[HSE06 on r²SCAN+rVV10 geometries] polar orthorhombic (Pca21) HfO2 with Sr on 3.12% of the cation sites and compensating vacancies on 1.56% of the O sites, clamped to the polar phase's (111) plane at 0% biaxial strain, in its own lowest orientation, one quasi-random Hf31SrO63 cell (remark: not checked against measurements): calculated energy band gap (counting any defect levels) = 5.29 eV
[DFT-HSE06] P42/nmc Al:ZrO₂ (6.25% Al on the cation sublattice, 1.56% compensating V_O on the O sublattice, dopants filling adjacent (010) cation planes in sequence, indexed in the polar-phase cell), stress-free, Zr30Al2O63 cell (remark: not checked against measurements): calculated energy band gap (counting any defect levels) = 5.65 eV
[DFT-HSE06] tetragonal P42/nmc ZrO₂ co-doped with Ga on 12.5% of cation sites and F on 6.25% of anion sites, stress-free, one quasi-random Zr28Ga4O60F4 cell (remark: not checked against measurements; the tetragonal cell is distorted, and is tetragonal only on average): calculated energy band gap (counting any defect levels) = 5.77 eV
[DFT (LDA)] rutile-phase TiO₂, (111) film clamped to the lattice of RhO2, space group C2/m (remark: not checked against measurements; its symmetry isn't settled): calculated energy band gap = 1.86 eV
[HSE06 on r²SCAN+rVV10 geometries] wurtzite GaN containing 33.3 at.% yttrium relative to total cations, (0001) film at -1% biaxial strain, one quasi-random Ga32Y16N48 cell, lowest unconstrained path found for polarization reversal in 48 formula units: calculated energy band gap (at the transition state) = 2.90 eV
[DFT-PBEsol] tetragonal P42/nmc HfO₂ with Ce substituting 25% of the cations, stress-free, one quasi-random Hf24Ce8O64 cell (remark: not checked against measurements; the tetragonal cell is distorted, and is tetragonal only on average): calculated energy band gap (counting any defect levels) = 2.03 eV
[HSE06 on r²SCAN+rVV10 geometries] TiO₂:Ce (rutile, 2 Ce_Ti in 8 f.u.), one quasi-random cell, stress-free, space group P1 (remark: not checked against measurements; the rutile cell is partly reconstructed): calculated energy band gap = 3.37 eV
[DD-PBE0 on r²SCAN+rVV10 geometries] TiO₂:Hf (rutile, 1 Hf_Ti in 8 f.u.), (101) film clamped to the lattice of RuO2, space group P-1 (remark: not checked against measurements; for one orientation of the dopants): calculated energy band gap = 3.20 eV